Simulation summary

2×1-reconstructed clean Si(001), reaction SiH2Cl2(g) → SiHCl2* + H* (dissociative adsorption) at neighbouring atoms of two dimers in one row (bare Si and bare Si), 2.36 nm² cell; r²SCAN+rVV10; d(Si–Si) at the TS (bond formed): 2.79 Å; R(H-Si) in the transition-state geometry, new bond: 1.83 Å; R(Si-H) in the transition-state geometry, bond broken: 1.60 Å; lower bound on ν‡ (imaginary mode, absolute value): 67 1/cm